Relaxed structures from a DFT study of one triplet O2 molecule in amorphous Ta2O5

They can include metastable forms, forms that only their symmetry keeps from distorting, and reference structures, such as a clean host or a free molecule. Many lattices were held, and may come from another functional. Learned potentials proposed many of the starting structures, and made any amorphous part.

A cell of the film with one added O2 (77 O and 30 Ta atoms, net moment 2 μB), relaxed in r2SCAN+rVV10:
107
Lattice="10.9757 0.3254 0.1783 0.3258 10.6961 0.3065 0.1779 0.3026 11.4036" pbc="T T T"
O 8.465 3.702 0.315
O 1.213 4.404 0.439
O 6.991 1.899 0.473
Ta 8.678 6.697 0.474
Ta 4.186 6.007 0.85
O 10.352 7.159 1.348
O 6.415 10.148 1.301
Ta 0.339 0.695 1.404
O 9.058 3.395 1.355
O 3.418 4.477 1.465
O 2.147 6.911 1.525
O 7.485 7.727 1.516
O 9.394 0.711 1.76
O 4.548 1.513 1.752
O 1.621 1.996 1.898
O 8.095 5.405 2.022
Ta 5.844 8.558 1.992
O 3.939 8.962 2.12
Ta 1.78 3.82 2.274
O 5.069 6.538 2.559
O 1.409 9.849 2.664
O 11.014 4.865 2.933
Ta 2.314 8.259 2.878
O 6.866 1.095 3.368
O 3.355 3.067 3.406
O 6.117 3.635 3.353
Ta 5.156 1.995 3.483
Ta 8.749 0.956 3.561
O 10.81 1.322 3.616
Ta 7.801 4.581 3.626
O 0.673 7.463 3.678
O 8.683 2.946 3.76
O 2.107 5.125 3.815
O 6.062 8.586 3.926
Ta 11.17 6.113 4.414
O 3.332 7.708 4.384
O 9.11 9.761 4.383
O 9.217 5.777 4.51
Ta 4.915 6.626 4.645
O 1.202 2.754 4.683
O 6.807 5.856 4.836
O 5.125 10.944 4.93
Ta 2.8 3.747 5.16
Ta 0.344 1.047 5.286
O 4.464 2.517 5.294
O 4.112 5.175 5.429
O 9.293 0.981 5.538
Ta 6.112 9.308 5.739
O 2.175 0.588 5.787
O 0.853 5.124 5.925
O 0.436 9.721 5.904
O 10.216 7.409 6.078
O 5.313 7.602 6.178
O 7.838 8.205 6.164
Ta 9.602 9.58 6.225
O 8.456 4.188 6.295
Ta 8.341 6.316 6.286
Ta 3.916 0.945 6.386
O 7.413 10.583 6.398
O 10.832 2.492 6.953
O 2.913 3.035 6.989
O 4.845 9.855 7.091
O 2.412 6.55 7.315
O 5.545 1.657 7.449
O 7.002 6.037 7.634
Ta 0.413 6.242 7.57
Ta 9.623 3.682 7.69
O 9.5 5.796 7.803
Ta 7.066 0.655 7.912
O 8.372 2.098 8.139
O 9.134 10.191 8.107
O 3.331 0.972 8.33
O 0.4 4.31 8.279
O 10.731 8.322 8.309
O 4.602 4.692 8.532
Ta 3.518 2.96 8.862
Ta 3.275 6.158 8.923
O 0.822 10.544 8.905
O 6.595 9.663 9
O 4.985 7.152 9.074
Ta 6.449 5.461 9.354
O 1.254 6.428 9.39
O 3.225 9.141 9.387
O 7.199 3.803 9.521
O 1.811 2.226 9.642
O 2.514 4.429 9.608
O 9.769 3.417 9.662
Ta 10.284 9.626 9.707
O 6.732 1.109 9.803
Ta 5.074 9.009 9.865
Ta 2.342 10.818 9.856
O 9.3 0.616 10.277
Ta 8.297 2.216 10.318
Ta 0.563 3.801 10.266
O 4.57 2.586 10.371
O 7.723 6.351 10.431
O 9.114 8.542 10.696
O 0.716 8.576 10.703
O 3.083 6.749 10.805
O 10.4 5.846 10.904
O 4.696 10.635 10.871
O 5.436 5.388 11.111
Ta 0.998 6.808 11.35
Ta 5.502 1.317 11.484
O 11.036 2.719 11.625
O 5.361 8.108 11.561
O 1.798 10.862 11.648

A cell of the film with one added O2 (77 O and 30 Ta atoms, net moment 2 μB), relaxed in r2SCAN+rVV10:
107
Lattice="11.6248 -0.4066 0.183 -0.3969 11.5827 -0.0749 0.1841 -0.0758 10.8159" pbc="T T T"
O 0.323 11.274 0.112
O 4.262 -0.143 0.359
O 11.083 4.918 0.437
O 0.48 7.716 0.361
Ta 4.905 7.594 0.504
O 7.256 4.019 0.585
O 4.301 4.065 0.873
O 9.691 9.339 0.924
O 5.78 6.03 1.053
O 3.055 7.343 1.097
Ta 10.71 -0.345 1.222
O 1.553 3.818 1.192
Ta 10.257 7.657 1.286
O 3.263 1.934 1.415
O 9.387 3.573 1.465
O 11.18 1.516 1.565
O 2.211 9.937 1.676
Ta 11.363 3.36 1.776
O 9.016 6.389 2.071
Ta 1.633 8.187 2.085
O 5.215 8.489 2.13
Ta 3.492 0.05 2.178
O 5.951 2.525 2.328
Ta 7.653 3.257 2.383
O 7.234 10.802 2.425
Ta 4.202 3.255 2.738
O 11.342 8.048 2.764
O 1.419 6.322 2.873
O 9.905 10.972 2.979
O 4.484 10.818 3.059
O 8.487 1.825 3.313
O 2.028 0.404 3.358
Ta 6.018 9.662 3.372
O 7.667 4.663 3.522
O 7.59 8.318 3.46
O 11.472 3.737 3.553
O 4.182 1.576 3.737
O 4.871 4.656 3.807
Ta 8.731 0.063 3.894
O 2.514 3.464 3.866
Ta 8.071 6.584 3.898
O 1.87 8.763 3.994
Ta 1.464 5.096 4.23
O 6.961 10.82 4.901
Ta 2.673 1.338 5.001
O 2.969 5.906 5.059
O 6.566 6.403 5.076
O 9.486 6.565 5.063
O 5.483 8.921 5.096
O 9.786 0.453 5.392
O 0.922 1.955 5.402
Ta 4.839 5.714 5.511
O 0.233 5.57 5.586
Ta 1.256 9.526 5.561
O 2.235 11.195 5.689
O 11.27 10.32 6.071
O 8.586 9.221 6.264
O 3.91 1.993 6.398
O 11.398 7.915 6.388
Ta 6.671 9.505 6.528
Ta 11.145 0.793 6.671
O 7.021 2.359 6.732
O 5.05 4.332 6.654
Ta 10.461 6.035 6.735
O 2.402 8.744 6.781
O 2.099 4.056 7.021
O 9.105 4.736 6.983
O 4.47 6.976 6.979
O 10.134 2.287 7.217
Ta 10.139 9.239 7.4
O 7.093 11.038 7.518
Ta 5.31 2.579 7.604
O 1.106 3.616 7.587
O 4.919 9.751 7.624
Ta 8.471 3.082 7.836
O 6.874 7.987 7.81
O 10.102 -0.378 7.939
O 0.898 0.895 7.858
O 9.526 7.349 7.856
Ta 3.696 8.234 8.072
O 11.545 5.678 8.408
O 0.048 9.919 8.5
O 5.251 0.946 8.6
O 6.729 3.704 8.754
O 2.792 10.513 8.817
O 8.352 1.575 9.048
O 2.305 7.342 9.061
O 8.896 9.359 9.12
Ta 1.156 11.335 9.112
Ta 8.532 -0.263 9.209
O 4.414 3.427 9.291
Ta 7.979 7.63 9.279
O 9.484 3.862 9.415
Ta 4.744 10.856 9.457
O 4.917 6.215 9.632
Ta 0.983 6.189 9.731
O 2.297 1.586 9.833
O 2.046 4.671 9.77
O 7.623 5.749 9.797
O 4.455 8.82 9.873
O 6.536 10.809 10.066
Ta 5.817 4.724 10.265
O 9.732 6.791 10.392
Ta 2.961 3.087 10.626
O 6.896 8.168 10.666
O 9.61 0.07 10.834
Ta 9.16 4.903 10.838

A cell of the film with one added O2 (77 O and 30 Ta atoms, net moment 2 μB), relaxed in r2SCAN+rVV10:
107
Lattice="11.6248 -0.4066 0.183 -0.3969 11.5827 -0.0749 0.1841 -0.0758 10.8159" pbc="T T T"
O 0.31 11.333 0.083
O 4.271 -0.148 0.385
O 11.063 4.913 0.406
O 0.498 7.68 0.36
Ta 4.913 7.602 0.5
O 7.24 4.028 0.587
O 4.291 4.073 0.879
O 9.746 9.299 0.893
O 1.503 3.762 1.108
O 5.776 6.038 1.062
O 3.058 7.358 1.076
Ta 10.703 -0.378 1.246
Ta 10.281 7.613 1.281
O 3.268 1.935 1.423
O 9.371 3.518 1.399
Ta 11.327 3.302 1.74
O 2.174 9.952 1.671
O 11.144 1.441 1.782
O 9.005 6.368 2.055
Ta 1.645 8.182 2.083
O 5.194 8.5 2.132
Ta 3.47 0.05 2.198
O 5.948 2.526 2.332
Ta 7.657 3.237 2.372
O 7.185 10.81 2.425
Ta 4.206 3.266 2.745
O 11.351 7.989 2.774
O 1.524 6.343 2.93
O 9.849 10.838 2.986
O 4.444 10.811 3.094
O 8.487 1.799 3.292
O 2.011 0.434 3.374
O 7.566 8.307 3.45
Ta 5.995 9.662 3.381
O 11.446 3.822 3.476
O 7.68 4.639 3.516
O 4.181 1.595 3.761
O 2.481 3.45 3.82
O 4.832 4.67 3.827
Ta 8.727 0.036 3.886
Ta 8.053 6.574 3.889
O 1.884 8.797 3.985
Ta 1.446 5.067 4.238
O 6.965 10.817 4.909
Ta 2.663 1.381 5.015
O 6.551 6.385 5.062
O 9.476 6.572 5.05
O 5.485 8.922 5.112
O 2.916 5.777 5.206
O 9.824 0.465 5.349
O 0.936 2.059 5.458
Ta 1.253 9.553 5.546
O 0.203 5.503 5.599
Ta 4.818 5.719 5.554
O 2.223 11.231 5.693
O 11.264 10.334 6.056
O 8.594 9.235 6.267
O 3.875 2.058 6.416
O 11.401 7.92 6.366
Ta 6.672 9.512 6.542
Ta 11.151 0.802 6.653
O 7 2.348 6.723
O 5.083 4.358 6.696
Ta 10.454 6.035 6.717
O 2.401 8.773 6.761
O 9.085 4.745 6.953
O 4.465 7.021 6.983
O 10.108 2.288 7.171
Ta 10.145 9.244 7.392
O 7.119 11.049 7.526
Ta 5.303 2.58 7.617
O 4.94 9.772 7.633
O 0.936 0.88 7.827
Ta 8.451 3.095 7.805
O 6.89 7.993 7.81
O 10.126 -0.356 7.947
O 9.538 7.354 7.854
Ta 3.675 8.278 8.077
O 11.552 5.663 8.39
O 0.062 9.914 8.486
O 5.241 0.943 8.599
O 6.733 3.704 8.748
O 2.805 10.467 8.821
O 0.171 3.198 8.874
O 8.39 1.593 9.042
O 2.296 7.359 9.049
O 8.908 9.374 9.115
Ta 1.175 11.326 9.092
Ta 8.551 -0.245 9.212
O 4.44 3.434 9.3
Ta 7.992 7.644 9.285
O 9.424 3.917 9.371
Ta 4.752 10.862 9.481
O 4.913 6.222 9.639
O 2.097 4.668 9.716
Ta 1.001 6.161 9.705
O 2.406 1.544 9.797
O 7.599 5.768 9.799
O 4.469 8.831 9.873
O 11.357 2.201 10.039
O 6.547 10.832 10.068
Ta 5.82 4.735 10.266
O 9.72 6.794 10.379
Ta 2.989 3.064 10.618
O 6.904 8.184 10.671
Ta 9.142 4.913 10.831
O 9.598 0.064 10.878

A cell of the film with one added O2 (77 O and 30 Ta atoms, net moment 2 μB), relaxed in r2SCAN+rVV10:
107
Lattice="11.6248 -0.4066 0.183 -0.3969 11.5827 -0.0749 0.1841 -0.0758 10.8159" pbc="T T T"
O 0.362 11.259 0.12
O 6.165 1.697 0.185
O 3.83 11.397 0.273
O 11.092 4.915 0.421
O 0.508 7.667 0.35
Ta 4.897 7.609 0.5
O 7.261 4.111 0.676
O 7.192 1.422 0.791
O 4.311 4.037 0.837
O 9.755 9.321 0.929
O 5.754 6.047 1.06
O 3.06 7.313 1.097
Ta 10.736 -0.356 1.207
O 1.602 3.871 1.167
Ta 10.293 7.627 1.271
O 3.27 1.937 1.41
O 11.223 1.515 1.509
O 9.415 3.58 1.475
Ta 11.395 3.355 1.742
O 2.203 9.913 1.693
O 9.009 6.403 2.066
Ta 1.652 8.157 2.099
O 5.205 8.553 2.094
Ta 3.455 0.058 2.182
Ta 7.694 3.292 2.448
O 7.249 10.851 2.414
O 5.932 2.751 2.61
Ta 4.121 3.308 2.734
O 11.362 7.962 2.778
O 1.533 6.324 2.998
O 4.488 10.874 3.033
O 9.929 10.982 2.966
O 8.511 1.834 3.343
Ta 6.023 9.71 3.346
O 2.002 0.395 3.379
O 7.577 8.361 3.423
O 11.479 3.728 3.516
O 7.764 4.676 3.606
O 4.142 1.602 3.729
O 4.665 4.84 3.73
Ta 8.766 0.071 3.906
O 2.466 3.409 3.897
Ta 8.049 6.627 3.89
O 1.885 8.784 4
Ta 1.434 5.045 4.301
O 6.99 10.824 4.889
Ta 2.669 1.367 5.012
O 6.506 6.442 5.004
O 9.449 6.606 5.074
O 5.465 8.974 5.064
O 9.824 0.495 5.39
O 2.85 5.703 5.364
O 0.945 2.027 5.483
Ta 4.796 5.704 5.509
O 0.133 5.466 5.602
Ta 1.257 9.547 5.557
O 2.237 11.216 5.708
O 11.28 10.336 6.069
O 8.587 9.209 6.242
O 3.886 2.045 6.41
O 11.393 7.914 6.363
Ta 6.662 9.496 6.508
O 5.164 4.325 6.606
Ta 11.159 0.828 6.703
Ta 10.413 6.027 6.717
O 7.034 2.337 6.752
O 2.381 8.732 6.78
O 4.491 7.004 6.949
O 9.054 4.744 6.998
O 10.172 2.326 7.254
Ta 10.14 9.233 7.37
O 7.099 11.029 7.481
Ta 5.315 2.573 7.605
O 4.923 9.732 7.615
O 6.883 7.979 7.789
O 10.096 -0.391 7.909
O 0.872 0.923 7.915
Ta 8.472 3.07 7.857
O 9.526 7.349 7.854
Ta 3.679 8.225 8.057
O 11.518 5.674 8.389
O 0.04 9.917 8.493
O 5.231 0.924 8.57
O 6.739 3.655 8.802
O 2.782 10.47 8.783
O 8.384 1.531 9.024
O 2.327 7.258 9.037
O 8.906 9.342 9.107
Ta 1.157 11.312 9.112
Ta 8.539 -0.311 9.177
O 4.408 3.446 9.253
Ta 7.975 7.617 9.264
O 9.46 3.846 9.444
Ta 4.713 10.831 9.44
O 1.95 4.532 9.619
O 4.927 6.208 9.62
Ta 0.978 6.123 9.68
O 2.363 1.536 9.832
O 7.62 5.74 9.788
O 4.428 8.802 9.859
O 6.521 10.737 9.995
Ta 5.826 4.736 10.277
O 9.729 6.784 10.386
Ta 2.962 3.085 10.568
O 6.894 8.161 10.649
O 9.648 0.016 10.793
Ta 9.158 4.909 10.859

A cell of the film with one added O2 (77 O and 30 Ta atoms, net moment 2 μB), relaxed in r2SCAN+rVV10:
107
Lattice="11.6248 -0.4066 0.183 -0.3969 11.5827 -0.0749 0.1841 -0.0758 10.8159" pbc="T T T"
O 0.373 11.27 0.11
O 3.86 11.426 0.317
O 0.52 7.706 0.352
O 11.072 4.964 0.451
Ta 4.901 7.609 0.514
O 7.246 4.041 0.58
O 4.215 4.119 0.837
O 9.772 9.322 0.934
O 1.524 3.882 1.142
O 5.77 6.039 1.065
O 3.059 7.32 1.11
Ta 10.761 -0.354 1.212
Ta 10.313 7.631 1.274
O 3.192 1.942 1.388
O 11.202 1.517 1.544
O 9.368 3.599 1.46
O 2.214 9.927 1.716
Ta 11.334 3.369 1.753
O 9.023 6.372 2.028
Ta 1.655 8.171 2.109
O 5.191 8.51 2.134
Ta 3.475 0.068 2.206
O 5.873 2.546 2.17
Ta 7.61 3.21 2.336
O 7.242 10.793 2.406
Ta 4.137 3.281 2.671
O 11.362 7.966 2.793
O 1.512 6.329 2.982
O 9.968 10.924 2.98
O 8.55 1.74 3.098
O 4.497 10.846 3.071
O 2.008 0.397 3.396
O 7.662 4.646 3.446
O 7.565 8.284 3.405
Ta 6.028 9.671 3.369
O 11.443 3.75 3.526
O 4.132 1.596 3.682
Ta 8.801 0.033 3.847
O 2.463 3.425 3.827
O 4.792 4.671 3.771
Ta 8.042 6.556 3.854
O 1.884 8.788 4.02
Ta 1.427 5.041 4.274
O 6.503 2.563 4.635
O 6.342 1.355 4.75
O 7.101 10.705 4.876
Ta 2.671 1.381 5.018
O 6.527 6.383 5.01
O 9.45 6.542 5.041
O 5.475 8.956 5.104
O 9.805 0.592 5.341
O 2.906 5.693 5.266
O 0.955 2.052 5.487
Ta 4.823 5.664 5.524
O 0.175 5.489 5.621
Ta 1.26 9.552 5.576
O 2.224 11.235 5.722
O 11.262 10.347 6.058
O 8.595 9.193 6.272
O 3.93 2.037 6.397
O 11.391 7.923 6.362
Ta 6.679 9.496 6.534
O 5.178 4.307 6.649
Ta 11.145 0.828 6.682
Ta 10.415 6.033 6.709
O 2.402 8.748 6.796
O 7.065 2.286 6.947
O 4.486 6.976 6.949
O 9.071 4.735 7.012
O 10.172 2.312 7.304
Ta 10.142 9.243 7.385
O 7.093 11.047 7.507
Ta 5.31 2.574 7.683
O 4.933 9.727 7.65
O 6.884 7.976 7.805
O 10.081 -0.37 7.904
O 0.876 0.916 7.876
Ta 8.515 3.093 7.949
O 9.525 7.351 7.853
Ta 3.701 8.211 8.066
O 11.515 5.698 8.391
O 0.05 9.922 8.486
O 5.208 0.933 8.637
O 6.717 3.71 8.829
O 2.794 10.506 8.808
O 2.326 7.272 9.044
O 8.906 9.365 9.119
Ta 1.162 11.332 9.097
Ta 8.533 -0.27 9.207
O 8.396 1.576 9.158
O 4.385 3.454 9.283
Ta 7.984 7.644 9.285
O 9.507 3.901 9.473
Ta 4.725 10.834 9.489
O 1.924 4.552 9.605
O 4.915 6.242 9.622
Ta 0.966 6.145 9.685
O 2.318 1.561 9.803
O 7.612 5.772 9.813
O 4.421 8.816 9.891
O 6.533 10.804 10.055
Ta 5.794 4.749 10.279
O 9.726 6.825 10.38
Ta 2.904 3.097 10.577
O 6.885 8.183 10.664
O 9.66 0.008 10.816
Ta 9.135 4.962 10.884

A cell of the film with one added O2 (77 O and 30 Ta atoms, net moment 2 μB), relaxed in r2SCAN+rVV10:
107
Lattice="11.6248 -0.4066 0.183 -0.3969 11.5827 -0.0749 0.1841 -0.0758 10.8159" pbc="T T T"
O 0.617 0.014 0.052
Ta 9.003 4.981 0.12
O 0.918 3.047 0.225
O 4.43 0.045 0.497
O 11.113 4.911 0.485
Ta 4.883 7.528 0.464
O 0.44 7.717 0.462
O 4.484 3.583 0.587
O 7.275 3.98 0.667
O 9.722 9.347 0.779
O 5.668 5.898 1.082
O 3.031 7.499 1.143
Ta 10.621 -0.345 1.226
Ta 10.26 7.704 1.345
O 2.933 1.982 1.436
O 9.398 3.549 1.542
O 2.065 10.099 1.523
Ta 11.309 3.182 1.681
O 10.893 1.385 2.049
O 9.048 6.349 2.074
Ta 1.605 8.322 2.102
Ta 3.519 -0.026 2.249
O 5.266 8.177 2.225
O 2.829 4.759 2.314
Ta 7.576 3.301 2.478
O 6.97 10.585 2.469
Ta 3.888 3.249 2.584
O 5.742 3.617 2.846
O 11.289 8.291 2.776
O 9.623 10.734 2.943
O 8.1 1.561 2.958
O 0.33 4.138 3.123
O 1.304 6.683 3.104
O 4.338 10.519 3.165
O 2.056 0.309 3.506
O 4.178 1.491 3.547
O 7.627 8.165 3.528
Ta 5.94 9.364 3.46
O 8.197 4.472 3.715
Ta 8.554 -0.079 3.851
O 1.957 9.028 3.943
Ta 8.241 6.466 3.957
Ta 1.763 5.175 4.055
O 2.778 3.373 4.31
O 6.251 2.184 4.732
O 3.447 5.986 4.78
O 6.345 0.982 4.923
O 6.985 10.418 4.925
Ta 2.72 1.41 5.001
O 6.667 6.118 4.971
O 9.678 6.561 5.084
O 9.643 0.548 5.273
O 5.497 8.461 5.276
O 0.919 1.908 5.402
O 0.538 5.564 5.526
Ta 1.295 9.693 5.533
Ta 4.963 6.215 5.824
O 2.23 11.328 5.913
O 11.235 10.35 6.002
O -0.118 8.353 6.201
O 8.62 9.118 6.332
O 4.045 2.027 6.377
Ta 11.078 0.779 6.567
O 5.117 4.555 6.613
Ta 6.683 9.374 6.639
Ta 10.73 6.026 6.714
O 7.134 2.586 6.811
O 2.404 8.855 6.762
O 9.33 4.77 7.007
O 10.18 2.301 7.185
O 4.335 7.128 7.34
Ta 10.183 9.191 7.388
O 7.166 11.005 7.459
Ta 5.327 2.771 7.57
O 5.022 9.792 7.732
O 6.958 7.801 7.807
O 9.721 11.174 7.806
O 0.781 1.033 7.903
Ta 8.597 3.176 7.88
O 9.692 7.3 7.898
O 0.088 5.987 8.22
Ta 3.501 8.525 8.286
O 0.127 9.976 8.45
O 5.38 1.084 8.624
O 6.787 3.72 8.851
O 2.843 10.502 8.864
O 8.439 1.579 8.994
O 4.323 3.603 9.046
Ta 1.151 11.446 9.035
Ta 8.56 -0.249 9.14
O 8.914 9.341 9.106
O 2.183 7.531 9.213
Ta 8.075 7.589 9.326
O 2.788 1.45 9.538
O 9.546 3.874 9.503
Ta 4.774 11.053 9.502
O 4.903 6.214 9.693
Ta 0.991 6.183 9.822
O 2.223 4.836 9.939
O 7.664 5.734 9.903
O 4.441 8.938 10.016
O 6.566 10.821 10.012
Ta 5.823 4.683 10.271
O 9.776 6.783 10.429
Ta 2.959 3.002 10.463
O 6.893 8.108 10.657
O 9.55 0.113 10.861

A cell of the film with one added O2 (77 O and 30 Ta atoms, net moment 2 μB), relaxed in r2SCAN+rVV10:
107
Lattice="11.3872 -0.148 0.0195 -0.149 11.5945 -0.032 0.0188 -0.0316 11.5878" pbc="T T T"
O 1.119 0.966 0.149
O 10.63 3.269 0.072
O 8.229 4.245 0.057
Ta 2.947 8.601 0.128
O 10.377 6.233 0.252
O 7.48 10.563 0.388
Ta 6.43 4.994 0.494
O 4.815 8.76 0.476
O 2.51 10.376 0.52
O 1.063 8.038 0.724
O 9.688 8.699 1.121
Ta 9.793 4.782 1.153
O 1.662 3.373 1.343
O 8.723 2.296 1.615
O 6.301 3.469 1.627
O 5.442 6.159 1.579
O 3.661 1.043 1.74
Ta 8.31 9.756 1.824
O 7.036 8.363 1.986
O 3.146 8.009 2.16
Ta 5.175 7.967 2.268
O 9.779 11.067 2.392
O 10.962 4.24 2.541
O 8.587 5.397 2.543
Ta 1.206 7.787 2.776
O 0.692 9.69 2.753
Ta 7.293 2.455 2.944
O 1.837 5.91 2.917
O 6.607 0.783 2.988
Ta 1.41 4.127 3.004
O 10.82 6.946 3.066
O 1.327 0.766 3.204
O 5.013 9.767 3.179
O 3.169 3.268 3.483
Ta 3.056 1.44 3.558
O 7.729 10.301 3.625
Ta 11.193 10.968 3.555
O 5.467 7.285 4.085
Ta 9.419 6.2 4.234
O 8.71 2.3 4.251
O 6.229 3.405 4.282
Ta 6.046 10.829 4.253
O 4.582 0.554 4.369
O 0.654 3.061 4.465
O 8.291 7.744 4.518
O 1.56 8.093 4.623
O 9.95 4.527 5.061
O 11.066 9.804 5.132
O 10.617 0.561 5.217
Ta 10.311 2.654 5.19
O 7.646 5.559 5.187
O 2.736 1.49 5.528
O 3.177 5.713 5.467
Ta 6.682 7.327 5.522
O 2.223 4.954 5.587
O 10.553 6.949 5.649
O 6.21 9.301 5.584
Ta 6.314 4.248 5.959
O 6.021 0.019 6.187
Ta 0.493 8.277 6.211
Ta 4.42 1.225 6.341
O 5.6 5.92 6.46
O 5.004 2.974 6.698
Ta 10.148 10.736 6.678
O 8.327 10.64 6.807
O 10.138 2.682 7.035
O 7.664 3.596 7.048
O 1.809 9.715 7.108
O 1.37 7.019 7.288
O 7.231 8.042 7.396
O 10.559 9.031 7.377
Ta 6.554 9.99 7.507
O 4.701 9.66 7.816
O 3.787 0.425 7.855
Ta 9.208 4.067 8.107
O 11 -0.038 8.229
O 10.951 4.899 8.256
Ta 2.967 10.231 8.412
O 2.998 5.39 8.465
O 8.302 5.746 8.575
O 6.759 0.036 8.664
Ta 1.094 5.924 8.831
O 5.527 6.922 9.091
Ta 7.526 7.321 9.38
O 8.93 2.983 9.521
O 6.887 9.367 9.488
O 0.489 2.144 9.566
O 2.001 11.425 9.675
Ta 4.265 5.798 9.762
O 0.494 7.354 9.811
O 2.914 8.937 9.806
Ta 0.223 0.251 10.042
O 9.196 7.987 10.009
O 1.416 4.751 10.374
Ta 6.433 11.165 10.432
O 11.191 9.857 10.608
O 5.276 4.454 10.697
O 4.609 11.42 10.699
O 3.054 2.331 10.794
O 9.915 0.616 10.915
O 7.227 1.298 10.978
Ta 1.26 3.024 11.047
O 3.318 6.662 11.05
O 7.157 6.516 11.054
Ta 10.729 8.101 11.153
Ta 8.915 2.139 11.303
Ta 3.098 0.557 11.588

A cell of the film with one added O2 (77 O and 30 Ta atoms, net moment 2 μB), relaxed in r2SCAN+rVV10:
107
Lattice="11.3872 -0.148 0.0195 -0.149 11.5945 -0.032 0.0188 -0.0316 11.5878" pbc="T T T"
O 8.234 4.255 0.038
O 10.637 3.266 0.062
O 1.12 0.969 0.152
Ta 2.937 8.6 0.156
O 10.396 6.21 0.25
O 7.469 10.546 0.39
Ta 6.435 4.993 0.484
O 4.804 8.772 0.495
O 2.486 10.378 0.535
O 1.05 8.03 0.746
O 9.682 8.687 1.103
Ta 9.793 4.764 1.155
O 1.708 3.461 1.312
O 8.752 2.346 1.617
O 6.306 3.459 1.604
O 5.448 6.154 1.582
O 3.671 1.037 1.716
Ta 8.307 9.742 1.82
O 7.032 8.35 1.988
O 3.133 8.002 2.181
Ta 5.172 7.957 2.272
O 9.77 11.065 2.388
O 10.971 4.209 2.537
O 8.583 5.384 2.541
Ta 1.194 7.797 2.797
O 0.685 9.707 2.758
Ta 7.31 2.473 2.938
O 6.664 0.785 2.984
Ta 1.416 4.141 3.014
O 1.29 0.826 3.145
O 1.836 5.917 3.076
O 10.809 6.944 3.059
O 5.022 9.777 3.167
Ta 3.051 1.42 3.524
O 3.156 3.248 3.518
Ta 11.19 10.998 3.544
O 7.736 10.283 3.624
O 5.428 7.294 4.089
O 8.732 2.336 4.244
Ta 9.385 6.222 4.228
Ta 6.058 10.832 4.24
O 4.623 0.588 4.325
O 6.242 3.434 4.255
O 0.691 3.149 4.534
O 8.224 7.74 4.488
O 1.546 8.149 4.63
O 9.94 4.565 5.058
O 11.067 9.845 5.133
O 10.629 0.605 5.213
Ta 10.32 2.699 5.196
O 7.621 5.569 5.226
O 2.688 1.312 5.476
Ta 6.638 7.325 5.531
O 10.489 7.02 5.623
O 6.202 9.307 5.583
Ta 6.261 4.251 5.946
O 6.004 0.01 6.184
Ta 0.471 8.29 6.207
Ta 4.39 1.177 6.31
O 5.512 5.913 6.423
O 4.94 2.943 6.614
Ta 10.148 10.77 6.672
O 8.324 10.658 6.793
O 10.093 2.723 7.034
O 7.583 3.588 7.064
O 1.565 3.748 7.142
O 1.823 9.645 7.144
O 1.282 6.91 7.182
O 7.209 8.04 7.396
O 10.559 9.066 7.378
Ta 6.561 9.995 7.503
O 2.219 2.874 7.697
O 3.779 0.394 7.845
O 4.715 9.651 7.835
Ta 9.13 4.066 8.128
O 11 -0.023 8.233
O 10.816 4.96 8.349
Ta 2.978 10.205 8.433
O 3.019 5.563 8.484
O 8.192 5.729 8.586
O 6.76 0.046 8.664
Ta 1.058 5.92 8.793
O 5.506 7.02 9.159
Ta 7.51 7.331 9.397
O 8.884 2.943 9.521
O 6.924 9.387 9.486
O 0.447 2.13 9.589
O 1.992 11.407 9.677
Ta 4.252 5.875 9.815
O 0.538 7.359 9.795
O 2.935 8.914 9.831
O 9.218 7.951 9.99
Ta 0.213 0.24 10.055
O 1.44 4.704 10.284
Ta 6.436 11.166 10.43
O 11.187 9.84 10.609
O 5.278 4.485 10.678
O 4.602 11.396 10.68
O 3.052 2.309 10.77
O 9.903 0.593 10.938
O 7.223 1.289 11.012
Ta 1.266 3.019 11.049
O 7.166 6.538 11.082
Ta 10.733 8.079 11.149
O 3.301 6.649 11.157
Ta 8.918 2.131 11.304
Ta 3.098 0.542 11.568
